| compound | space group | system | theory | remark | result |
|---|---|---|---|---|---|
| In1 N1 Sc2 Y1 | P4/mmm | - | DFT (r2SCAN) | - | length of lattice vector a 4.511 Å; c 4.748 Å; density 5.286 g/cm³; average nearest-neighbor distance ⟨d$_{NN}$⟩ 2.466 Å; minimum first-shell distance around In 3.190 Å; distance from In to its farthest first-shell neighbor 3.275 Å |
| Sr2Ca2Bi2Se | I4/mmm | - | hybrid DFT (HSE06) | - | computed energy band gap 0.9 eV |
| C$_{4}$H$_{12}$F$_{4}$O$_{2}$S$_{2}$Sn$_{2}$ | P$\bar{1}$ | at a pressure of 1.5 GPa | r²SCAN+D3(BJ) | - | distance from S to its farthest first-shell neighbor 1.537 Å; relative change in volume ΔV/V$_{0}$ -9.036 % |
| magnesium metasilicate post-perovskite | - | -3% (001) biaxial strain, out-of-plane dimension fixed | DFT (PBEsol) | - | median energy of optical transitions 13.63 eV; E(ε) − E(0) 28.25 meV per atom; mean in-plane stress σ$_{∥}$ (positive = tensile) -19.22 GPa |
| 3R-Lu$_{2}$CCl$_{2}$ | - | at a pressure of 2 GPa | PET-MAD-S 1.6+D3(BJ) (machine-learned potential) | - | V/N 19 Å^3/atom |
| Ruddlesden-Popper barium orthostannate | I4/mmm | ε_[110] = +2%, uniaxial | SCAN | doubtful | hole effective mass (harmonic mean over directions) 1.924 m_0 |
| helium (He) | Fm$\bar{3}$m | at a pressure of 4 GPa | r²SCAN+rVV10 | - | V/N 8 Å^3/atom |
| NbFe2Ni5 | I4/mmm | - | SCAN+rVV10 | - | computed energy band gap 0.0 eV |